First-principles data

Within r2SCAN+SOC, the (100) surface of HfAgGe2 (P4/nmm) (7.7 Å film) is found to have a density of states within about 0.2 eV of the Fermi energy of 0.508 states/eV per atom.
Within r2SCAN+SOC, Pd<sub>2</sub>AgSn (110) (Fm-3m, no. 225) (d<sub>slab</sub> = 4.5 Å) is found to have a vacuum work function of 4.5 eV.